DFT results

Calculations on F$_6$GaInSi (space group P3m1) with r²SCAN yield a V$_{zz}$(In) of -0.175 ×10²¹ V/m², an In-site field-gradient asymmetry parameter of 0.00, a magnitude of the In quadrupole coupling constant of 3.26 MHz, a highest pure quadrupole resonance frequency of indium of 0.544 MHz, a V$_{zz}$(Ga) of -0.99 ×10²¹ V/m² and a Ga-site field-gradient asymmetry parameter of 0.00.
Calculations on Ag$_2$Ca$_3$In (space group P4/mmm) with r²SCAN yield a wavelength of the reflectance dip of 420 nm and a R at the reflectance dip of 47 %.
Calculations on Ce$_3$Ga (space group Pm$\bar{3}$m) with r²SCAN yield a relative change in magnetic moment per unit volumetric strain, (dM/M)/(dV/V) of 1.88 and a bulk modulus under hydrostatic loading of 41.9 GPa.
With r2SCAN+rVV10, we obtain for BrClCr$_2$Se$_2$ (space group Pmm2) a formation enthalpy of -1.05 eV per atom.
With r2SCAN+rVV10, we obtain for FI$_3$Tl$_4$ (space group Immm) a calculated direct band gap of 1.90 eV and a calculated band gap with SOC of 1.65 eV.
With r²SCAN, we obtain for LaNi2GeAs (space group P4/nmm) a minimum Ni–Ge interatomic distance of 2.40 Å, a minimum Ni–As interatomic distance of 2.42 Å and a minimum La–As interatomic distance of 3.16 Å.
Calculations on Cu$_4$Zn (space group I4/m) with r²SCAN yield an imaginary part of the interband dielectric function at 3 eV of 5.6 and an imaginary part of the interband dielectric function at 5 eV of 6.4.
With r²SCAN, we obtain for Na7PaS6 (space group R3) a splitting of the top two valence bands of 0.01 eV.